Simulation summary

DFT-PBEsol run on orthorhombic Ta₂Ni₂GeSi (#26), point defect As_Si, 1 out of 4 finished: electronic density of states near the Fermi level (within about 0.4 eV) = 0.535 states/eV per atom
SevenNet-0 (machine-learned potential) run on tetragonal Ta₂NbMo₅ (#139), point defect Sc_Nb, 1 out of 4 finished: substitutional energy = 0.21 eV
HSEsol run on orthorhombic SrCrMn₂F₈(100) (#65), film 10.5 angstroms in thickness (remark: not the ground state) finished: max. atomic spin moment m_s = 4.455 Bohr magnetons
DFT-r2SCAN run on tetragonal PtAu₂ (#139), point defect Fe_Pt, 1 out of 9 (remark: doubtful) finished: electronic density of states near the Fermi level (within about 0.4 eV) = 0.457 states/eV per atom, total magnetic moment per cell = 3.799 Bohr magnetons
DFT-HSE06 run on orthorhombic Nb₆Mo₅Rh (#71) (remark: doubtful: it includes the strain energy of another functional's geometry) finished: enthalpy of formation = -0.24 eV per atom
SOGGA run on rhombohedral FeRh₄Si₂ (#166) (remark: doubtful: it includes the strain energy of another functional's geometry) finished: enthalpy of formation = -0.64 eV per atom
rev-vdW-DF2 run on monoclinic MoReS₄ (#6), freestanding sheet, 2 ML finished: E_vac − E_CBM = 4.39 eV
DFT-PBEsol run on Sc4S (R-3m), (10-11) surface, 8.8 Å film (remark: doubtful: the cells may differ in a second way, such as a distortion that only some of them made, so their differences needn't come from the stated change) finished: electronic density of states near the Fermi level (within about 0.2 eV) = 1.411 states/eV per atom
PET-MAD-S 1.6 (machine-learned potential) run on cubic Hf₄Zr₄Mo₃WIr₄ (#215) finished: cell volume per atom = 17.8 Å3/atom
DFT (LDA) run on monoclinic SnGe₅Si₂ (#6), point defect V_Si (q = 0) (site 2 of 2), relative to the pure elements, supercell of 32 atoms (remark: doubtful: it includes the strain energy of another functional's geometry) finished: E_form = 1.60 eV
DFT-r2SCAN run on trigonal MgY₂S₃ (#164) finished: lattice constant a = 3.824 Å, unit-cell parameter c = 9.538 Å
DFT-HSE06 run on monoclinic HfZn₃Al₂Ga (#12) finished: enthalpy of formation = -0.18 eV per atom
DFT-HSE06 run on monoclinic SrCaO₄(010) (#12), film 7.1 angstroms in thickness finished: E_vac − E_CBM = 0.77 eV
DFT-PBEsol run on Ce2S3O (Pn-3m) finished: enthalpy of formation = -1.93 eV per atom
DFT-PBEsol run on tetragonal Cd₂GeSiP₄ (#82), point defect Hg_Cd (site 2 of 2), 1 out of 10 finished: substitutional energy = 0.40 eV
DFT-r2SCAN run on cubic TaFe₄Zn (#216), point defect Mo_Ta, 1 out of 4 (remark: doubtful) finished: lattice constant a = 6.727 Å, ⟨d_NN⟩ (dopant site, 16-fold coordination) = 2.815 Å, relative change in mean atomic volume = -0.319 %